gallium(II) selenide [I4/mcm], +1.2% axial strain in the [110] direction
functional: r2SCAN
lattice constant a: 7.827 Å
lattice constant c: 6.255 Å
density: 5.155 g/cm³
mean distance to the nearest neighbour: 2.603 Å
shortest distance from Ga to its first shell of neighbours: 2.427 Å
longest distance from Ga to its first shell of neighbours: 3.319 Å
measured: unstrained GaSe (phase not stated): density = 5 g/cm³